Q: What does r²SCAN+rVV10 give for orthorhombic PbI<sub>2</sub> [Cccm]?
A: The D<sub>calc</sub> is 5.90 g/cm3, the E<sub>compound</sub> − E<sub>competing</sub> phases is 30 meV atom⁻¹ and the cohesive energy (E<sub>coh</sub>) is 2.71 eV per atom.
Measurements on PbI2 (P-3m1) find a cohesive energy of 1.97 eV per atom. Measurements on PbI2 (hexagonal, P-3m1) find a density of 6.18 g/cm³.

Q: What does r²SCAN+rVV10 give for hexagonal Nb<sub>2</sub>CSe<sub>2</sub> [P6<sub>3</sub>mc]?
A: The formation energy from the elements is -0.93 eV per atom.